DFT results

RbAlF4 [P4/mbm, no. 127] | r2SCAN, of the electrons alone, at long wavelengths | real part of the refractive index: 1.422 | refractive index anisotropy (Δn): 0.012
RbNaMg2F6 [I4mm, no. 107] | r2SCAN, of the electrons alone, at long wavelengths | real part of the refractive index: 1.416 | refractive index anisotropy (Δn): 0.001
BaCaHf2O6 [P42mc] | PBEsol, of the electrons alone, at long wavelengths | real part of the refractive index: 2.152 | refractive index anisotropy (Δn): 0.009
LiNbO3-type ZnTiO3 [R3c, no. 161] | r2SCAN, of the electrons alone, at long wavelengths | real part of the refractive index: 2.351 | refractive index anisotropy (Δn): 0.144
Pr2Ta2O7Cl2 [C2/m, no. 12] | r2SCAN, of the electrons alone, at long wavelengths | real part of the refractive index: 2.128 | refractive index anisotropy (Δn): 0.077
Lu2TeS2 [R-3m, no. 166] | r2SCAN, of the electrons alone, at long wavelengths | real part of the refractive index: 2.439 | refractive index anisotropy (Δn): 0.542
BSb [F-43m, no. 216] | r2SCAN, of the electrons alone | real part of the refractive index: 3.289 | refractive index anisotropy (Δn): 0.000
NaMgBN2 [P4/nmm, no. 129] | r2SCAN, of the electrons alone, at long wavelengths | real part of the refractive index: 1.690 | refractive index anisotropy (Δn): 0.162
ScAlCO [R-3m] | r2SCAN, of the electrons alone, at long wavelengths | real part of the refractive index: 2.798 | refractive index anisotropy (Δn): 0.296
half-Heusler LiCdP | r2SCAN, of the electrons alone | real part of the refractive index: 3.037 | refractive index anisotropy (Δn): 0.000
NaSbS2 [R-3m, no. 166] | PBEsol, of the electrons alone, at long wavelengths | real part of the refractive index: 3.128 | refractive index anisotropy (Δn): 1.036
Na2BaNb2O7 [I4/mmm] | r2SCAN, of the electrons alone, at long wavelengths | real part of the refractive index: 2.081 | refractive index anisotropy (Δn): 0.189
Na2BeSiO4 [I-4, no. 82] | HSE06, of the electrons alone, at long wavelengths | real part of the refractive index: 1.575 | refractive index anisotropy (Δn): 0.012
orthorhombic CaZrO3 | PBEsol, of the electrons alone, at long wavelengths | real part of the refractive index: 2.163 | refractive index anisotropy (Δn): 0.024; vs measured: refractive index = 2.06 (orthorhombic perovskite, at 589 nm, greatest principal value)
KMgAs [P4/nmm, no. 129] | r2SCAN, of the electrons alone | real part of the refractive index: 2.424 | refractive index anisotropy (Δn): 0.269
NaN3 [P4/mbm, no. 127] | r2SCAN, of the electrons alone, at long wavelengths | real part of the refractive index: 1.587 | refractive index anisotropy (Δn): 0.270; vs measured: NaN3 (R-3m): refractive index = 1.52 (along c), size of the birefringence = 0.36 (at 589 nm)
KScOsO6 [F-43m, no. 216] | r2SCAN, of the electrons alone, at long wavelengths | real part of the refractive index: 2.485 | refractive index anisotropy (Δn): 0.000
CrVO4-type InPO4 | r2SCAN, of the electrons alone, at long wavelengths | real part of the refractive index: 1.744 | refractive index anisotropy (Δn): 0.021; vs measured: refractive index = 1.608 (orthorhombic, least principal value)
TlHCO2 [Cmcm] | r2SCAN, of the electrons alone, at long wavelengths | real part of the refractive index: 1.825 | refractive index anisotropy (Δn): 0.146
Ba2Sr2Ti3GeO12 [R-3m, no. 166] | r2SCAN, of the electrons alone | real part of the refractive index: 2.205 | refractive index anisotropy (Δn): 0.020
Li3Sb(BO3)2 [P21/c, no. 14] | r2SCAN, of the electrons alone, at long wavelengths | real part of the refractive index: 1.927 | refractive index anisotropy (Δn): 0.080
SnPO3F [P1] | r2SCAN, of the electrons alone, at long wavelengths | real part of the refractive index: 1.657 | refractive index anisotropy (Δn): 0.053
BaZrN2 [P4/nmm] | r2SCAN, of the electrons alone | real part of the refractive index: 2.603 | refractive index anisotropy (Δn): 0.046
beta-Lu2Si2O7 | r2SCAN, of the electrons alone, at long wavelengths | real part of the refractive index: 1.761 | refractive index anisotropy (Δn): 0.063; vs measured: Lu2Si2O7 (C2/m): refractive index = 1.74 (Ce-doped)